Simulation summary

[r2SCAN+rVV10] clean (111) surface of rhodium, C atom (bonded to 2 H and 2 C; one of 2 alike) of intact adsorbed Ru(EtCp)2, coverage 1.01 × 10¹⁴ cm⁻² (remark: partly dissociated, with a bond stretched by over 18%): length of the C–H bond = 1.10 angstrom, height relative to the topmost heavy atom of the surface before adsorption = 2.9 angstrom
[binary-encounter-Bethe (BEB) theory on G0W0 levels//ωB97X-D3(BJ)] gaseous TiBr, name: titanium monobromide (remark: not checked against measurements): 8 eV total electron ionisation (EI) cross-section = 0.160 Å², 10 eV total electron ionisation (EI) cross-section = 0.707 Å², 12 eV total electron ionisation (EI) cross-section = 1.95 Å², 15 eV total electron ionisation (EI) cross-section = 3.81 Å², 20 eV total electron ionisation (EI) cross-section = 6.01 Å², 30 eV total electron ionisation (EI) cross-section = 8.35 Å²
[r²SCAN] gallium zinc oxide (amorphous, 1 Ga per 2 Zn), O atom (bonded to 1 Ga and 3 Zn; 3.13 Å from the defect) at interstitial H (charge -1; as H on metal; nearest metals Zn at 1.6 Å, Zn at 1.7 Å, Zn at 2.9 Å, Zn at 3.1 Å and Ga at 3.2 Å) (remark: such values missed their lab check; a learned potential made the glass; usually not the lowest form at this charge): electric quadrupole coupling constant C_Q of the O-17 nucleus = -2.62 MHz, quadrupolar asymmetry parameter ηQ = 0.69
[r2SCAN molecular dynamics] hydroxylated monoclinic HfO2(-111) with 2.3 singly coordinated and 2.3 bridging OH per nm², after OH-for-Cl exchange at 3.1 per nm², one impact of a neutral 50 eV Ar atom, normal impact, aimed 0.1 Å from the top Hf atom, perpendicular distances of the path 1.87 Å to O level with the top and 0.10 Å to Hf 1.0 Å below the top, slab temperature 0 K, depth zero at the host's highest atom, positive into the slab, negative above (remark: the pseudopotentials make the closest collision's repulsion too high; one trajectory, not a mean): projectile depth d(t = 0.8 fs) = -3.67 angstrom, projectile depth d(t = 5 fs) = -3.02 angstrom, projectile depth d(t = 9.2 fs) = -2.37 angstrom, projectile depth d(t = 13.4 fs) = -1.72 angstrom, projectile depth d(t = 17.7 fs) = -1.07 angstrom, projectile depth d(t = 23.6 fs) = -0.38 angstrom
[RPBE-D3//r2SCAN+rVV10] WCl5 adsorbed on bare bixbyite Y2O3(111), coverage 0.52 per nm², intact (remark: not checked against measurements): adsorbate binding energy Eb (more negative = stronger binding) = -3.77 eV
[r²SCAN] In-site-doped InAs (F-43m) with 5.6×10²⁰ Zr atoms per cm³ (3.12% of that sublattice), periodic array of neutral dopants, at the undoped r2SCAN+rVV10 lattice, site symmetry 222, no spin-orbit coupling (remark: not checked against measurements; another form is close in energy, and other methods may prefer it; dopant states pin the Fermi level, so the carrier count is an estimate): mean energy of the lowest majority-spin Zr d level in the conduction band above the valence band edge = 1.11 eV, lowest majority-spin conduction-band Zr d level, bottom relative to E_VBM = 1.07 eV, maximum energy of the lowest majority-spin Zr d-like conduction-band resonance above E_VBM = 1.18 eV, fractional occupation of the lowest-energy majority-spin Zr d level in the CB = 92 %, share on Zr of the lowest majority-spin Zr d level in the conduction band = 65 %
[HSE06 on r2SCAN geometries] amorphous In-Ga-Zn-O (In:Ga:Zn = 1:2:1), O atom (bonded to 1 In, 1 Ga and 2 Zn; 3.86 Å from the defect) at interstitial H (charge +1; as a hydroxyl; nearest metals Ga at 2.5 Å, Ga at 2.5 Å, Zn at 2.9 Å, In at 3.0 Å and In at 4.0 Å) (remark: such values missed their lab check; a learned potential made the glass; includes a lasting rearrangement of the glass; the sign means little, as η is near 1): electric quadrupole coupling constant C_Q of the O-17 nucleus = -3.65 MHz
[HSE] oxygen vacancy (V_O) in the vicinity of the HfO2/Si(001) interface, 6.5 Å into the amorphous HfO2 from interface 1, the upper (001) face of Si against HfO2, total charge 0, reaction: the O vacancy + H2 → 2 H on its cations (remark: one path at one site in one model; the start was held apart, and is no minimum; the H2 is bound to the site; a doubtful saddle; no saddle lies above both ends; not checked against measurements): Ea,fwd = 0.00 eV
[r2SCAN ΔSCF on r2SCAN+rVV10 geometries] α-cristobalite SiO2(101) with 4.9 single silanols per nm², Cl atom (in Cl2HO3Si; bonded to Si; one of 2 alike) of the adsorbed product of the step O-SiHCl2* + O3 → O-SiCl2(OOOH)* (earlier: SiHCl3 binds at O-H and loses Cl as HCl), coverage 0.61 per nm² (remark: its lab check passed, but had no case like this; the product may have lower forms): Cl 2p3/2 binding energy (referenced to the vacuum level of the adsorbate-free surface, calibrated to one measured line) = 206.07 eV
[HSE06 (relaxed in HSE06)] Cl on O's site in amorphous InGaZnO4 (cooled at 270 K/ps), at an O site originally bonded to Zn at 1.87 Å, Zn at 1.98 Å, In at 2.08 Å, In at 2.22 Å, Fermi level at the conduction band minimum, against ½Cl2 and ½O2 (remark: a learned potential made the glass; not checked against measurements; one site in one model; includes a lasting rearrangement of the glass): E_f (q = +1) = 0.90 eV
[ωB97M-V/SMD//B3LYP-D4 with no outer waters] [Rh(C6H5N3)(H2O)5]3+ cation in aqueous media, octahedral, singlet, ligand bound by 1 ring N, protonated at ring N; ligand, in any protonation state: benzotriazole: intrinsic atomic orbital partial charge on rhodium = 1.40 e, intrinsic atomic orbital charge on the benzotriazole ligand = 0.38 e, average H2O ligand charge (IAO) = 0.24 e, intrinsic atomic orbital (IAO) charge of the most positive hydrogen = 0.457 e
[r2SCAN+rVV10] GaSb (110) surface, otherwise clean, reaction CH3* + H* → CH4(g) (recombinative desorption) at two top atoms that face each other across a trough (Ga-CH3 and Sb-H), 1.58 nm² surface cell (remark: this method missed its lab check on barriers): reaction barrier = 1.05 eV, backward barrier from the adsorbed products = 1.97 eV
[HSE] tetragonal O2Zr, substitutional iron on the zirconium site (remark: this charge state isn't settled): shortest Fe–O separation, defect charge -2 = 2.08 angstrom, iron displacement from the lattice site in the -2 charge state = 0.02 angstrom, shortest Fe–O separation, defect charge -4 = 2.03 angstrom, iron displacement from the lattice site in the -4 charge state = 0.16 angstrom
[HSE06-D3(BJ)//r2SCAN+rVV10] Ge(110) whose top-layer Ge atoms each carry one H, etch step (*Ge)(*GeH)GeBr2 + Br2(g) → (*GeH)GeBr3 + *GeBr (Br2 breaking the Ge-Ge back bond; once the site has reacted with 1 HBr), 1.36 nm² surface cell (remark: not checked against measurements): E_ads before reaction (negative = bound) = -0.49 eV, reaction energy relative to the separated reactants = -2.94 eV
[rev-vdW-DF2 with spin-orbit coupling] antiparallel bilayer of Sb2Te3 in AbCaB CbAcB stacking, stacking order: bottom → top, anions: uppercase (remark: not checked against measurements; rough, as the gap is nearly or fully closed): V_top − V_bottom (mean electrostatic potential at each layer's atoms) = 41.6 mV
[HSE06-D3(BJ)//r2SCAN+rVV10] InN (11-20) surface, otherwise clean, reaction CH3* → CH2* + H* (decomposition of an adsorbed fragment; the group's H moves to a surface N atom that is three or more bonds from its site, and its C atom bonds to a surface In atom that is two bonds from its site) at two bonded surface atoms (In-CH3 and N-H), 1.40 nm² surface cell (remark: not checked against measurements): reaction energy = 0.81 eV